| Formula | Space group | Theory | Thermal expansion along c at 300 K by PBEsol [10⁻⁶/K] |
|---|---|---|---|
| YBe₂Al₂ | I4/mmm, tetragonal | PBEsol, quasi-harmonic to first order | 7.4 |